Compound & Symmetry & Case & Functional & Remark & Result \\
\hline
ferroelectric Pca2_1 Hf0.5Zr0.5O2(001) film sandwiched between Ti-terminated TiN(111) electrodes under short-circuit conditions & - & 8 cation planes thick, ordered alloy, rock-salt TiN strained to fit the film, abrupt single-domain model, polarization counted from cubic fluorite, with 1/2 O added for each outermost cation at its top interface, polarized toward the top interface, planes counted from the interface that the polarization points away from & r2SCAN+rVV10 & not checked against measurements & out-of-plane polar cation-anion offset in cation plane 8 0.06 Å \\
amorphous InGaZnO4 of low density (5.24 g/cm³) & - & O atom (bonded to 2 In and 2 Zn; 3.78 Å from the defect) at interstitial H (charge +1; as a hydroxyl; nearest metals Ga at 2.4 Å, Zn at 2.4 Å, In at 3.1 Å, Ga at 3.3 Å and Ga at 3.3 Å) & r²SCAN & not checked against measurements; a learned potential made the glass; without the cell's charged background, about 0.2 eV higher per unit of positive charge; with the core hole its sign may differ & initial-state O 1s binding-energy shift (relative to its element's mean in the defect-free film) 0.15 eV; initial-state O 1s binding-energy shift (relative to the same atom without the defect) -0.01 eV \\
N DB with two Si back bonds and one Ga back bond near the Si3N4/GaN interfaces on the polar faces & - & interface 1 between GaN (Ga face, (0001)) and amorphous Si3N4, 1.1 Å into the Si3N4 & r²SCAN & one site in one model; shallow levels aren't counted & stable charge with the Fermi level at the VBM of GaN 1 e; stable charge with the Fermi level at the CBM of GaN -1 e \\
gas-phase reaction e + Ni(NH3) → NH3⁺ + Ni + 2e & - & - & B2GP-PLYP-D3(BJ)//ωB97X-D3(BJ) & not checked against measurements; a ground state's spin is unsure & thermochemical threshold energy at 0 K 10.71 eV \\
amorphous In-Ga-Zn oxide (In:Ga:Zn = 1:2:1) & - & Ga atom (neighbours O at 1.82, 1.87 and 1.89 Å; H at 1.58 Å; nearest metal Zn at 2.86 Å; 1.58 Å from the defect) at an O vacancy holding one H (charge 0; as H on metal; the missing O was bonded to 2 Ga and 1 Zn; nearest metals Ga at 1.6 Å, Zn at 2.1 Å, Ga at 2.3 Å, Ga at 3.1 Å and Zn at 3.1 Å) & LAK on r2SCAN geometries & not checked against measurements; a learned potential made the glass; the isotropic part lacks core polarization; this form is never the stable one in HSE06 & isotropic ⁶⁹Ga hyperfine coupling 59.5 MHz; principal ⁶⁹Ga hyperfine value (smallest in size) 53.2 MHz; principal ⁶⁹Ga hyperfine value (middle in size) 53.6 MHz; principal ⁶⁹Ga hyperfine value (largest in size) 71.8 MHz \\
benzene adsorbed on bare Si(100), with buckled dimers (p(2×2)) & - & undissociated, 0.85 molecules/nm² & r2SCAN+rVV10 & - & vacuum level shift on adsorption -0.72 eV \\
the reaction SiI2OCH(CH3)2* → SiIOCH(CH3)2* + I* on Si-terminated C54-TiSi2(111) & - & - & RPBE//rev-vdW-DF2 & the top lies below the separated reactants or products & activation barrier from the adsorbed reactant -0.06 eV \\
amorphous In-Zn oxide (In:Zn = 1:1) & - & Zn atom (bonded to 4 O; 3.33 Å from the defect) at interstitial H (charge -1; as H on metal; nearest metals Zn at 1.7 Å, Zn at 1.8 Å, In at 2.2 Å, Zn at 3.3 Å and Zn at 3.3 Å) & r²SCAN & not checked against measurements; a learned potential made the glass; usually not the lowest form at this charge; includes a lasting rearrangement of the glass; without the cell's charged background, about 0.2 eV higher per unit of positive charge; with the core hole its sign may differ & initial-state Zn 1s binding-energy shift (relative to its element's mean in the defect-free film) -0.28 eV; initial-state Zn 1s binding-energy shift (relative to the same atom without the defect) -0.10 eV \\
α-cristobalite SiO2(101) with 4.9 single silanols per nm² & - & reaction O-Hf(C5H5)(NMe2)2* + HCOOH → O-Hf(C5H5)(NMe2)(O2CH)* + HNMe2 (co-reactant's ligand exchange; following O-H* + HfCp(NMe2)3 → O-Hf(C5H5)(NMe2)2* + HNMe2; the grafted Hf is bonded to one O of the surface), 1.63 nm² cell & rev-vdW-DF2//r2SCAN+rVV10 & not checked against measurements & adsorption energy before reaction (negative if bound) -0.37 eV; reaction energy (from the separated reactants to the separated products) -0.75 eV; reaction energy (from the separated reactants to the separated products, at the best site found) -0.84 eV; reaction energy (from the separated reactants to the adsorbed products, before desorption) -1.24 eV; desorption energy of the gaseous product 0.49 eV \\
B in place of one Mo atom 4.6 Å below the Mo(100) surface & - & - & rev-vdW-DF2 & - & height of B above the clean surface's top atoms -4.56 Å; displacement of B from the lattice site 0.51 Å; distance from B to the nearest Mo 2.40 Å; Bader charge of B -0.68 e; largest displacement of a host atom 0.11 Å \\
gas-phase dissociation i-C4H10 → tBu + H & - & parent molecule: isobutane & r2SCAN-D4//ωB97X-D3(BJ) & not checked against measurements & bond dissociation energy at 0 K 3.78 eV \\
a 3-layer stack of WSe2 in AbA CaC AbA stacking & - & sites lettered from the bottom, anions in capitals, doped by two symmetric gates, carriers at 300 K, atoms held fixed & rev-vdW-DF2 & not checked against measurements; rough if the carriers fill a light pocket & Fermi level minus the valence band maximum with 3×10¹³ holes per cm² -58 meV; Fermi level minus the valence band maximum with 1×10¹³ holes per cm² -9 meV; Fermi level minus the valence band maximum with 0.3×10¹³ holes per cm² 30 meV; Fermi level minus the conduction band minimum with 0.3×10¹³ electrons per cm² -66 meV; Fermi level minus the conduction band minimum with 1×10¹³ electrons per cm² -33 meV; Fermi level minus the conduction band minimum with 3×10¹³ electrons per cm² 2 meV \\
β-Ga2O3 film (C2/m phase, (100) orientation, free-standing, 6 cation layers) & - & indexing cell 12.2 × 3.0 × 5.8 Å, surface cell 2×1, H2O coverage per face: 2 per 35 Å² & r2SCAN+rVV10 & not checked against measurements; sensitive to the arrangement of H & spacing between cation layers 1 and 2 (counted from the face with the higher vacuum level) 2.974 Å; spacing between cation layers 2 and 3 (counted from the face with the higher vacuum level) 2.975 Å; spacing between cation layers 3 and 4 (counted from the face with the higher vacuum level) 2.969 Å; spacing between cation layers 4 and 5 (counted from the face with the higher vacuum level) 2.957 Å; spacing between cation layers 5 and 6 (counted from the face with the higher vacuum level) 2.969 Å \\
hexagonal LaNi4B & P6/mmm, #191 & relaxed using the r2SCAN functional & r2SCAN + SOC + Boltzmann transport with a constant relaxation time & the same calculation in r2SCAN missed its lab check on Hall coefficients for a constant mean free path; so anisotropic that a polycrystal's value can lie far from the mean & ordinary weak-field Hall coefficient at 295 K (negative if electron-like) (field along a) 2.37 ×10⁻¹⁰ m³/C; ordinary weak-field Hall coefficient at 295 K (negative if electron-like) (field along c) 7.70 ×10⁻¹⁰ m³/C; ordinary weak-field Hall coefficient at 295 K (negative if electron-like) (averaged over directions) 4.15 ×10⁻¹⁰ m³/C \\
reaction of [Fe(H2O)6]²⁺ with C2H3N3 in water to give [Fe(C2H3N3)(H2O)5]²⁺ and H2O & - & ligand, in any protonation state: 1,2,4-triazole & PBE0-D3(BJ)/SMD//B3LYP-D4 with 12 explicit outer waters & the same calculation in ωB97M-V/SMD missed its lab check; the method's mean absolute error on like measurements is 2.2 log units & log10 of the binding constant at 25 °C 4.0 \\
non-crystalline In–Ga–Zn oxide with [In]:[Ga]:[Zn] = 1:1:2 & - & O atom (neighbours Zn at 1.92 Å (which has 5 O), Zn at 1.98 Å (5 O), Zn at 2.01 Å (4 O), In at 2.19 Å (5 O)), melt-quench model no. 3, without defects, 1 eV smearing, energy calibration from the experimental ZnO peak position & LAK with a full core hole on r2SCAN geometries & such values missed their lab check; a learned potential made the glass & onset of the O K-edge absorption (where the cross-section reaches 0.25 Mb) 531.90 eV; centroid of the O K-edge absorption (over 528 to 548 eV) 538.72 eV; peak energy of the O K-edge absorption (1st of 3 peaks) 534.9 eV; peak energy of the O K-edge absorption (2nd of 3 peaks) 537.4 eV; peak energy of the O K-edge absorption (3rd of 3 peaks) 539.8 eV \\
gas-phase ion-pair formation e⁻ + SeH(OMe) → Se(OMe)⁺ + H⁻ + e⁻ & - & - & PBE0-D3(BJ)//ωB97X-D3(BJ) & not checked against measurements & thermochemical threshold energy at 0 K 10.98 eV \\
one adsorbed molybdenum atom at a step with a triangular microfacet (B type) on the (111) surface of rhodium & - & - & r2SCAN+rVV10 & the adatom is metastable, as it's lower once it enters or rearranges the surface; the slab's magnetism may be an artefact & energy at the step's foot relative to the terrace -0.933 eV \\
metathesis reaction Hf(CH3O)4 + Si2H6 → HfH(CH3O)3 + CH3OSiH2SiH3 in the gas phase & - & - & r2SCAN-D4//ωB97X-D3(BJ) & not checked against measurements & reaction enthalpy at 298 K 84.5 kJ/mol \\
amorphous HfO2 layer between (001)-oriented TaN electrodes & - & Ta atom (bonded to 6 N at 2.16 to 2.37 Å; 4.4 Å into the electrode from the electrode's outer plane) in a stack & PBEsol ΔSCF on r2SCAN geometries & atoms' shifts narrowly missed their lab check; one small model of the interface & difference of the Ta 4f binding energy from that of gaseous TaF5 (the solid's counted from the Fermi level, and the gas's from the vacuum level) -11.35 eV; core-level Ta 4f binding-energy shift (relative to the mean line inside the electrode) -0.02 eV; initial-state part of the Ta 4f shift (relative to the mean line inside the electrode) -0.02 eV; final-state (screening) part of the Ta 4f shift (relative to the mean line inside the electrode) 0.00 eV \\
the gas-phase reaction LuMe3 → LuMe2 + Me & - & - & r2SCAN-D4//PBE0-D3(BJ) & not checked against measurements & bond dissociation enthalpy at 298 K 257.7 kJ/mol \\
surface reaction SiF(ads) → F(ads) + Si(ads) on W(110) & - & - & rev-vdW-DF2 & this method missed its lab check & activation barrier from the adsorbed reactant 0.96 eV \\
Ce:HfO2 in the monoclinic P21/c structure at 12.5% cation substitution, the dopants filling consecutive adjacent cation planes normal to the polar phase's c axis & - & Hf28Ce4O64 supercell, cell shape and volume relaxed to zero stress & GGA-PBEsol & not checked against measurements & energy relative to the polar Pca21 phase -30.8 meV per formula unit \\
SiCl4 adsorbed on bare Al(111) & - & coverage 0.91 per nm², intact & rev-vdW-DF2 & the same calculation in r2SCAN+rVV10 missed its lab check; at best metastable, as a reacted form is lower in r2SCAN+rVV10 & adsorption energy (negative if bound) -0.38 eV \\